NaO (Cmce), (1 1 0) slab, 4.3 Å film
functional: N12-SX
calculated electronic band gap: 2.93 eV

AlInMg4Pt2 (P-6m2), substitutional Cd on the In site, 1 in 4
functional: r²SCAN
substitution energy: 0.63 eV